compound	theory	remark	log10 k_fwd (s⁻¹) at 200 °C	log10 k_fwd (s⁻¹) at 300 °C	log10 k_fwd (s⁻¹) at 400 °C	base-10 logarithm of the per-site reverse rate constant in s⁻¹ at 300 °C and unit coverages
the reaction CH3C(C)CH2* → CH3C(C)CH* + H* on Ru(10-15)	harmonic transition-state theory on r²SCAN+rVV10//rev-vdW-DF2	the same calculation in rev-vdW-DF2 missed its lab check on barriers	10.7	11.2	11.5	6.9